Crystal; System; Theory; Remark; Initial-state In 1s core-level binding energy shift relative to the In average in the defect-free film [eV]; Defect-induced initial-state shift in the In 1s binding energy of the same atom [eV]
amorphous In-Ga-Zn oxide (In:Ga:Zn = 4:2:3); "In atom (bonded to 5 O; to 6 O without the defect; 2.56 Å from the defect) at an O vacancy holding two H (charge +2; as one H on metal and a hydroxyl; the missing O was bonded to 4 In; nearest metals In at 2.1 Å, In at 2.3 Å, In at 2.6 Å, In at 2.6 Å and In at 3.3 Å)"; r2SCAN; "not checked against measurements; a learned potential made the glass; without the cell's charged background, about 0.2 eV higher per unit of positive charge; with the core hole its sign may differ"; 0.20; 0.67
low-density amorphous structure of InGaZnO4 at 5.24 grams per cubic centimetre; "In atom (bonded to 5 O; 3.68 Å from the defect) at an O vacancy (charge 0; the missing O was bonded to 1 Ga and 2 Zn; nearest metals Ga at 1.6 Å, Zn at 1.7 Å, Zn at 2.1 Å, Zn at 2.9 Å and Ga at 3.0 Å)"; r2SCAN; "not checked against measurements; a learned potential made the glass; includes a lasting rearrangement of the glass; with the core hole its sign may differ"; 0.18; 0.28
amorphous In2O3; "In atom (neighbours O at 2.05, 2.11, 2.16 and 2.28 Å; H at 1.88 Å; nearest metal In at 3.10 Å; 1.88 Å from the defect) at an O vacancy holding one H (charge +1; as H on metal; the missing O was bonded to 4 In; nearest metals In at 2.2 Å, In at 2.2 Å, In at 2.4 Å, In at 2.6 Å and In at 3.6 Å)"; r2SCAN; "not checked against measurements; a learned potential made the glass; includes a lasting rearrangement of the glass; without the cell's charged background, about 0.2 eV higher per unit of positive charge; with the core hole its sign may differ"; 0.21; 0.26